Calculated properties

r2SCAN+SOC gives AlSiAs<sub>3</sub> in Pnma a SOC-induced valence-band spin splitting of 0.00 meV, a spin-splitting parameter α of the valence band of 0.00 eV Å, a conduction-band spin splitting of 0.00 meV and a spin-splitting parameter α of the conduction band of 0.00 eV Å. r2SCAN+rVV10 shifted to the HSE06 gap predicts that ZnNpBr6 in P-31m has a n<sub>∞</sub> of 1.97, an optical permittivity ε<sub>opt</sub> of 3.87, a real part of the complex refractive index at 589 nm of 2.03, an optical birefringence (λ → ∞) of 0.090, a Δn at 589 nm of 0.099 and an Abbe value of 19.